{"compound": "monoclinic Pd8GeSi7", "space_group": "Pm", "method": "DFT-PBE", "calculated band gap Eg [eV]": 0.00}
{"compound": "MoGeSi", "space_group": "Pmn21", "system": "(100) surface, 5.0 Å film", "method": "DFT (LDA)", "work function Φ [eV]": 4.86}
{"compound": "trigonal InAl2N2P", "space_group": "P3m1", "system": "(11-20) surface, 5.2 Å film", "method": "PET-MAD-S 1.6 (machine-learned potential)", "surface formation energy [J m⁻²]": 1.10}
{"compound": "trigonal Zn4S3Se", "space_group": "P3m1", "system": "(11-20) surface, 7.7 Å film", "method": "DFT-PBEsol", "electron affinity (EA) [eV]": 3.54}
{"compound": "orthorhombic Ta2CSe", "space_group": "Imm2", "system": "(010) surface, 6.4 Å film", "method": "DFT-PBEsol", "surface formation energy [J m⁻²]": 1.71}
{"compound": "triclinic PdPtTe4O10", "space_group": "P-1", "system": "2D slab, 1 layer", "method": "rVV10", "electron affinity (EA) [eV]": 4.15}
{"compound": "BiSbSeTe2", "space_group": "R3m", "system": "sheet, 1 layer", "method": "r²SCAN+D3(BJ)", "remark": "doubtful", "ionisation energy [eV]": 5.26}
{"compound": "monoclinic HfPtS4", "space_group": "P2/m", "system": "2D slab, 1 layer", "method": "r²SCAN+rVV10", "remark": "doubtful: the cell's symmetry or starting geometry may have kept it from a lower structure", "ionisation energy [eV]": 6.38}
{"compound": "orthorhombic Cd2Hg3Se2Te3", "space_group": "Imm2", "system": "(100) surface, 6.8 Å film", "method": "DFT-PBEsol", "average nearest-neighbor distance [Å]": 2.685, "distance between the top and bottom atomic planes of the slab [Å]": 4.990, "minimum nearest-neighbour distance [Å]": 2.612}
{"compound": "trigonal Sc2Ge2Te5", "space_group": "P-3m1", "system": "substitutional I on the Te site (I(Te)) (next to 3 Sc), 1 in 20", "method": "rev-vdW-DF2", "remark": "doubtful", "M_tot per cell [μ_B]": 0.160, "maximum spin magnetic moment on a single atom [μ_B]": 0.027}
{"compound": "cubic Zn4TeS3", "space_group": "P-43m", "method": "DFT-PBE", "average volume per atom [A^3/atom]": 22.1}
{"compound": "B3 aluminium phosphide", "system": "neutral P-site vacancy (V(P)), 32-atom cell", "method": "DFT-PBE", "M_tot per cell [μ_B]": 0.976, "maximum spin magnetic moment on a single atom [μ_B]": 0.137}